DFT-HSE06 gives Se replacing a dangling-bond N atom whose back-bonds go to two Al and one Ga, near an interface of SiO2 on polar Al0.25Ga0.75N (1.0 Å deep in Al0.25Ga0.75N, interface 2, N-face (000-1) Al0.25Ga0.75N/SiO2) (remark: one site in one model; shallow levels aren't counted; includes a wider rearrangement of the stack; its depth differs with its charge) a thermodynamically stable charge state for EF at the Al0.25Ga0.75N valence band maximum of 2 e and a stable charge state at the CBM of Al0.25Ga0.75N of 0.00 e.
HISS gives an N dangling bond plus added H (two Si back-bonds) near the Si3N4/Al0.25Ga0.75N polar-face interfaces (Al0.25Ga0.75N(0001) metal face/a-Si3N4 interface 1, 2.8 Å into the Si3N4) (remark: one site in one model; shallow levels aren't counted; a lower structure may be missing; the carrier is trapped on other atoms nearby) a thermodynamically stable charge state for EF at the Al0.25Ga0.75N valence band maximum of 1 e and a stable charge state at the CBM of Al0.25Ga0.75N of 0.00 e.
TASK predicts that O on N's site with added H near the interface of Al2O3 on Al0.25Ga0.75N(0001) (3.6 Å deep in Al0.25Ga0.75N, interface 1, Ga-face (0001) Al0.25Ga0.75N/Al2O3) (remark: one site in one model; shallow levels aren't counted) has a thermodynamically stable charge state for EF at the Al0.25Ga0.75N valence band maximum of 2 e and a stable charge state at the CBM of Al0.25Ga0.75N of 0.00 e.